Simulation summary

a mean-field microkinetic model on optB88-vdW//rev-vdW-DF2 (worse than guessing on published processes) gives Cu grown by thermal ALD on Cu(111) from Cu(hfac)(COD)/H2 (doses: 10 Pa for 2 s then 100 Pa for 10 s, with 5 s purges, cod: 1,5-cyclooctadiene, hfac: hexafluoroacetylacetonate) (remark: this model missed its lab check; the precursor already loosens a ligand as it lands; the model has no sink for the precursor's carbon, so any that stays limits growth; self-limited growth, with solid C favoured) a net Cu loading per cycle at T = 300 °C of 0.97 atoms/nm² and a net Cu loading per cycle at T = 400 °C of 2.5 atoms/nm².